First-principles data

2H-SnS2 [P-3m1]
functional: r2SCAN+D3(BJ)
volume: 22.9 Å³ per atom

LaY₂GaO₆ [P3m1]
functional: DFT (PBE)
formation energy: -2.85 eV per atom

wurtzite AlN, +1.6% (101̄0) biaxial strain, out-of-plane dimension fixed
functional: GW (G0W0@PBE)
calculated band gap: 5.81 eV
measured: unstrained AlN (P63mc): band gap = 6.28 eV

rock-salt CsI, biaxial ε_∥ = +2%, (111) plane
functional: DFT (PBE)
energy relative to the unstrained cell: 1.591 meV/atom
mean in-plane stress, positive in tension: 0.206 GPa

Sn₂GeSiO₈ [Cmm2], biaxial ε_∥ = +2%, (001) plane
functional: AM05
volume: 10.9 Å³ per atom

W6MoN7 [Cm], -0.5% uniaxial strain along [010]
functional: DFT (PBE)
longest distance from N to its first shell of neighbours: 2.244 Å
mean transverse strain: 0.124 %

KH₂PO₃S [Cm], biaxial ε_∥ = +2%, (100) plane
functional: DFT (PBEsol)
longest distance from K to its first shell of neighbours: 3.156 Å
strain normal to the (100) plane: -1.831 %

Mg4AuBi2Sb3 [Pm], -1.2% uniaxial strain along [100]
functional: DFT-LDA
remark: doubtful
density of states within about 0.2 eV of the Fermi level: 0.084 states/eV per atom

CdGeP₂ [P4̄m2], pressurized to 2 GPa
functional: MS2
calculated smallest direct gap: 0.246 eV
measured: CdGeP2 (I-42d) at ambient pressure: band gap = 1.8 eV (0 K)

SrNbSbS₆ [P312], -1.5% axial strain in the [0001] direction
functional: DFT (PBEsol)
remark: doubtful
density of states within about 0.2 eV of the Fermi level: 0.157 states/eV per atom

Cu [Fm3̄m]
functional: BLYP
density of states within about 0.2 eV of the Fermi level: 0.308 states/eV per atom
mean Fermi velocity: 11.02 10⁵ m/s

CaZn₂P₂ [P3̄m1], keeping the CaZn₂As₂ lattice
functional: DFT (PBEsol)
calculated band gap: 0.71 eV